Calculated properties

Al1 In2 Sb3 [Cm] by DFT-PBEsol → E_f 0.02 eV atom⁻¹
Nb2 Pt1 S8 Sn1 [Pm] by mBEEF (remark: doubtful: it includes the strain energy of another functional's geometry) → E_f -0.68 eV atom⁻¹
Ge1 In2 S1 [I-42d] by PET-OMAD-S (machine-learned potential) → E_f -0.21 eV atom⁻¹
Br3 I1 O3 W2 [Cm] by r2SCAN+rVV10 → E_f -1.47 eV atom⁻¹
Co2 Fe2 Mn3 [R-3m] by DFT-PBEsol → E_f 0.03 eV atom⁻¹
K1 S2 Sc1 [R-3m] by DFT-HSE06 → E_f -1.97 eV atom⁻¹
Sn6Ge2Te5Se3 [Immm] by PET-OMAD-S (machine-learned potential) → E_f -0.27 eV atom⁻¹
Al1 Ga1 Mg6 Pd2 [Pmm2] by BEEF-vdW (remark: doubtful: it relaxed to a cell whose proportions differ from the given one's by over 8%) → E_f -0.34 eV atom⁻¹
Au3 Pd7 [C2/m] by MACE-MPA-0 (machine-learned potential) → E_f -0.05 eV atom⁻¹
Cd3S2O [Cc] by DFT-r2SCAN → E_f -0.90 eV atom⁻¹
Ag7 Au1 Ga2 Sb1 [Cm] by DFT (LDA) → E_f -0.02 eV atom⁻¹
Ag1 Ba2 Bi2 Li1 S2 Se4 [Amm2] by PBEsol+D3 (remark: doubtful: it includes the strain energy of another functional's geometry) → E_f -1.10 eV atom⁻¹
HgSn3SbAs [P21/m] by PET-OMat-S (machine-learned potential) → E_f 0.02 eV atom⁻¹
Ag2 Si1 Te3 [Cc] by DFT-HSE06 → E_f -0.16 eV atom⁻¹
beta-Nb2C [P-31m] by rev-vdW-DF2 (remark: doubtful: it includes the strain energy of another functional's geometry) → E_f -0.56 eV atom⁻¹ [measured: Nb2C (β): formation enthalpy -195 kJ/mol (298.15 K)]
As1 P1 Sb2 Zn2 [Cc] by DFT-r2SCAN → E_f -0.04 eV atom⁻¹
Al6N5P [R3] by PET-OMat-S+D3(BJ) (machine-learned potential) → E_f -1.23 eV atom⁻¹
ordered CaSe0.25Te0.75 [Cmmm] by DFT-r2SCAN → E_f -2.00 eV atom⁻¹
Pt1 Sc2 Sn1 [P4/mmm] by vdW-DF (remark: doubtful: it includes the strain energy of another functional's geometry) → E_f -0.87 eV atom⁻¹
Ta5 W4 Zn1 [P4/mmm] by SevenNet-l3i5 (machine-learned potential) → E_f -0.12 eV atom⁻¹
Ge1 V5 [Cmmm] by PET-OMAD-S (machine-learned potential) → E_f -0.21 eV atom⁻¹
Ge2 Ni3 Pd1 Si2 Ti2 [C2] by DFT-PBEsol → E_f -0.54 eV atom⁻¹
Mo1 Se1 Te3 Ti1 [C2/m] by DFT-r2SCAN (remark: doubtful: it includes the strain energy of another functional's geometry) → E_f -0.57 eV atom⁻¹
Ba1 Rb2 Se4 Sn2 [C2/m] by DFT-PBEsol → E_f -1.05 eV atom⁻¹
Cu1 Sc1 Zr4 [P4/mmm] by PET-MAD-S 1.6 (machine-learned potential) → E_f -0.03 eV atom⁻¹
LaAu [Pnma] by SevenNet-l3i5 (machine-learned potential) → E_f -0.83 eV atom⁻¹
Y3Fe2B2N3 [I4/mmm] by DFT-PBEsol → E_f -1.28 eV atom⁻¹
Ba1 Bi1 Ca2 Na3 Sb2 [Amm2] by DFT-PBEsol → E_f -0.78 eV atom⁻¹
Nb4Cu8AlGa3 [I4/mmm] by DFT-r2SCAN → E_f -0.07 eV atom⁻¹
TaW2Mo4 [Cm] by DFT-r2SCAN → E_f -0.08 eV atom⁻¹
Bi1 Sb3 Sc5 Te1 [Cm] by GAM (remark: doubtful: it includes the strain energy of another functional's geometry) → E_f -0.39 eV atom⁻¹
B3 N6 Na1 Pb4 [Im-3m] by DFT-r2SCAN → E_f -0.17 eV atom⁻¹